Simulation summary

cubic CoSi<sub>2</sub> [Fm-3m], freestanding (110) thin film (t = 1.13 nm), slab of 6 atomic layers, ordered N adlayer (5 atoms/nm²) on the top surface by r2SCAN (remark: not checked against measurements; the adsorbed layer is unstable against desorbing as molecules) → adsorption energy per N atom relative to ½ N<sub>2</sub> (negative = bound, no ZPE) 0.02 eV
NbP [I41md], free-standing 0.66 nm thick (112) film, 6 atomic layers, unlike faces with the top one Nb-terminated, with 3.4 N atoms/nm² adsorbed in an ordered layer on the top face by PBEsol on rescaled r2SCAN geometries (remark: not checked against measurements) → adsorption energy per N atom relative to ½ N<sub>2</sub> (negative = bound, no ZPE) -1.14 eV